Calculated properties

melt-quenched amorphous InGaZnO$_4$ (quench rate 3 K/ps), O atom (bonded to 3 Ga; 2.98 Å from the defect) at interstitial H (charge -1; as H on metal; nearest metals Ga at 1.6 Å, Zn at 2.0 Å, Zn at 2.4 Å, Ga at 3.1 Å and Zn at 3.1 Å) by LAK on r2SCAN geometries (remark: such values missed their lab check; a learned potential made the glass; usually not the lowest form at this charge) → quadrupole coupling C_Q of ¹⁷O 5.12 MHz